Computed values

* Ta on W's site in free-standing monolayer WS2 (2H) under 2% biaxial tension: r2SCAN+rVV10 (remark: a lower bound, as the guest's own compounds aren't counted; not checked against measurements) formation energy of the neutral defect under W-rich conditions, with μ_Ta referenced to bcc Ta -0.91 eV, formation energy of the neutral defect under S-rich conditions, with μ_Ta referenced to bcc Ta -3.42 eV
* TiN/o-ZrO₂/TiN stack in short circuit ((001)-oriented Pca2_1 film, Ti-terminated (111) electrodes), 8 cation planes thick, rock-salt TiN strained to fit the film, abrupt single-domain model, polarization counted from cubic fluorite, with 1/2 F added for each outermost cation at its top interface, polarized toward the top interface, at the interface that the polarization points away from: r2SCAN+rVV10 (remark: not checked against measurements) height of the first electrode layer above the film's outermost cations 2.79 Å, first-layer buckling of the electrode 0.15 Å, electrode Bader charge (half nearest the interface) 5.99 e/nm², average Bader charge per O atom in the film's outermost O layer -1.41 e, maximum height of the film's O atoms above its outermost cation plane 1.65 Å
* free-standing (100) film of body-centred-tetragonal ZnO, space group P42/mnm, 6 cation layers thick, indexed on a 5.5 × 5.5 × 3.3 Å cell, 2×1 cell, with 4 H2O taken up on each face per 36 Å² cell: r2SCAN+rVV10 (remark: not checked against measurements) relative energy (bulk P63mc wurtzite plus free H₂O at 0 K set to zero) -96.1 meV per cation, E_parent − E_wurtzite, wurtzite being P63mc 76.7 meV per cation
* a-InGaZnO₄ (cooling rate 3 K/ps), Zn atom (neighbours O at 1.94, 1.99, 2.00 and 2.02 Å; nearest metal Zn at 3.04 Å; 2.17 Å from the defect) at an O vacancy (charge +2; the missing O was bonded to 2 Ga and 2 Zn; nearest metals Ga at 2.1 Å, Zn at 2.2 Å, Zn at 2.3 Å, Ga at 2.4 Å and In at 3.4 Å): LAK ΔSCF on r2SCAN geometries (remark: not checked against measurements; a learned potential made the glass; without the cell's charged background, about 0.2 eV higher per unit of positive charge) zinc 2p core-level binding energy minus its mean value in the film without defects 0.20 eV
* amorphous InGaZnO_x (In/Ga/Zn molar ratio 5/1/6), H atom (neighbours Zn at 1.63 Å (which has 3 O), Zn at 1.86 Å (5 O), In at 2.01 Å (5 O), Zn at 2.16 Å (4 O); nearest O at 2.38 and 2.41 Å) at interstitial H (charge -1; as H on metal; nearest metals Zn at 1.6 Å, Zn at 1.9 Å, In at 2.0 Å, Zn at 2.2 Å and In at 3.4 Å): r2SCAN meta-GGA (remark: such values missed their lab check, which had only other elements; a learned potential made the glass; usually not the lowest form at this charge) ²H QCC (C_Q) 0.038 MHz, quadrupolar asymmetry parameter η_Q 0.54
* TaAl3 in I4/mmm, D022 structure, under a constant hydrostatic pressure of 8 GPa, in shear on (001) along [010], other stresses relaxed, stress and strain counted from the hydrostatic state: r2SCAN meta-GGA ρv² of the slowest elastic wave under 14% shear strain 53.3 GPa, ρv² of the slowest elastic wave under 21% shear strain 22.8 GPa
* clean rutile GeO₂(110) slab, ordered monolayer of the phosphonic acid C8H19O3P (R-PO(OH)2 → RPO3H* + H*, R = octyl, H* on a surface anion): r2SCAN+rVV10 on rev-vdW-DF2 geometries (remark: not checked against measurements; sensitive to the slab's thickness; a small difference, which magnifies errors; at one density or more, a proton has passed between the heads, so the equation gives their average form) reaction energy ΔE_r per molecule inserted into the monolayer (from 2.80 to 3.74 molecules/nm², negative if downhill) -2.0 eV
* AlHCl on Al-terminated D0₂₃-ZrAl₃(110): rev-vdW-DF2 net atoms-in-molecules (AIM) charge of the adsorbate -0.70 e, Δφ on adsorption at 1.47 nm² per adsorbate 0.39 eV, highest-frequency harmonic mode of the adsorbate 1256 cm-1